- nitrogen vacancy near the Si3N4/Si(001) interface, 0.1 Å into the Si from interface 1: r2SCAN (remark: one site in one model; the same calculation in HSE06 missed its lab check) transition level above valence band of Si (+1/0) 0.10 eV, transition level above valence band of Si (0/-1) 0.55 eV
- gas-phase ion-pair formation e⁻ + SiH3(CH2Ph) → SiH3⁻ + CH2Ph⁺ + e⁻: CCSD(T)//ωB97X-D3(BJ) (remark: not checked against measurements) thermochemical threshold energy at 0 K 9.05 eV
- wurtzite Ga0.75Sc0.25N containing 8.33 at.% yttrium relative to total cations, stress-free, one quasi-random Ga32Sc12Y4N48 cell, single domain: r2SCAN+rVV10 clamped-ion piezoelectric constant e33 -0.83 C/m², internal-strain part of the piezoelectric constant e33 2.77 C/m², clamped-ion elastic constant C33 354 GPa
- reconstructed clean β-Ga2O3(010) surface after adsorption of 2.9 HF molecules per nm², 1.37 nm² cell: r2SCAN+rVV10 (remark: a rebuilt layer, which a real surface needn't reach) mean Bader charge (added F bonded to 1 Ga) -0.77 e, mean F-Ga bond length (added F bonded to 1 Ga) 1.796 Å